Simulation summary

With DFT (PBEsol), we obtain for NbSi$_4$Ti (010) [Amm2] (3.5 Å thick) a mean distance to the nearest neighbour of 2.463 Å, a distance between the film's outermost nuclei of 3.173 Å and a shortest distance between two atoms of 2.366 Å.